First-principles data

[B2GP-PLYP-D3(BJ)//ωB97X-D3(BJ)] the gas-phase dissociative ionization e⁻ + SnH2(PH3) → SnH2⁺ (as loosely held pieces) + PH3 + 2 e⁻ (remark: not checked against measurements): thermochemical threshold at 0 K = 8.30 eV